DFT results

Calculations on Cs1 F3 Sn1(010) (Pnma) (slab thickness = 6.8 Å) with GGA-PBEsol yield an average distance from each atom to its closest neighbor of 2.250 Å, a film thickness t from the outermost nuclear positions of 4.424 Å and a minimum interatomic distance of 2.020 Å.
With HSE06, we obtain for substitutional Bi on the W site in Cr2 V1 W1 (P4/mmm) (1 out of 8) a DOS within ~0.4 eV of E$_F$ of 0.585 states/eV per atom.
Calculations on Ni4 Rh1 Ta1 (F$\bar{4}$3m) with LDA yield a DOS within ~0.4 eV of E$_F$ of 1.090 states/eV per atom.
With r²SCAN, we obtain for substitutional Mo on the Ti site in L12 TiIr$_3$ (1 out of 8) a ΔE$_{sub}$ of 1.35 eV.
With HISS, we obtain for Ni2 Pt1 Sc3(110) (P4/mmm) (slab thickness = 9.0 Å) a DOS within ~0.2 eV of E$_F$ of 0.394 states/eV per atom.
With r²SCAN, we obtain for Ba2 O6 Re1 Sr1 (I4/m) a V/N of 15.7 Å3/atom.
With MS0, we obtain for substitutional S on the Se site (site 2 of 3) in Pd1 Se6 Ta2 (C2/m) (1 out of 18) (remark: doubtful: it includes the strain energy of another functional's geometry) a ΔE$_{sub}$ of -0.28 eV.
With r²SCAN, we obtain for the (100) surface of In3SbTe2 (Immm) (4.3 Å film) (remark: doubtful) a DOS within ~0.2 eV of E$_F$ of 0.501 states/eV per atom.
Calculations on C4 Ta2 W1 Zr1 (I$\bar{4}$m2) with r²SCAN yield a V/N of 11.3 Å3/atom.
Calculations on Ca2 S3 Se1 Sn2 (I4/mmm) with PET-MAD-S 1.6+D3(BJ) (machine-learned potential) yield a bulk modulus of 59 GPa.
With HSE06, we obtain for Li1 Zr3 (I4/mmm) a DOS within ~0.4 eV of E$_F$ of 0.891 states/eV per atom.
Calculations on the (11-20) surface of IrSb (P63/mmc) (12.0 Å film) with r²SCAN+SOC yield a DOS within ~0.2 eV of E$_F$ of 0.426 states/eV per atom.